Simulation summary

With r2SCAN, we obtain for Cl at the asymmetric 52.2° grain boundary (3 -4 0)/(2 -11 10) (Σ75) in bcc Mo (lowest arrangement found, 2.69 solute atoms per nm²) (remark: the solute changed the boundary's structure) a nearest-neighbor Cl-Mo distance (shortest) of 2.40 Å, an average net Bader charge per Cl solute atom of -0.73 e and an avg. Voronoi volume (Cl solutes) of 17.5 Å^3.